Simulation summary

[r2SCAN+rVV10] triclinic TaSnCsS5 (P-1): Ta–S nearest-neighbor distance = 2.31 angstrom, Sn–S nearest-neighbor distance = 2.37 angstrom, Cs–S nearest-neighbor distance = 3.51 angstrom
[DFT-r2SCAN] elpasolite TbNaCs2F6: atomic volume = 18.5 Å³ per atom
[DFT-r2SCAN] C11b Pd2Hf: electric field gradient (EFG) V_zz at hafnium nuclei = 4.03 ×10²¹ V/m², Hf quadrupolar asymmetry parameter η_Q = 0.00, magnitude of the Hf quadrupole coupling constant = 328 MHz, highest nuclear quadrupole resonance frequency of hafnium = 70.4 MHz, electric field gradient (EFG) V_zz at palladium nuclei = -9.73 ×10²¹ V/m², Pd quadrupolar asymmetry parameter η_Q = 0.00
[DFT-HSE06] Y5AlSe4 (I4/m): calculated energy gap = 0.00 eV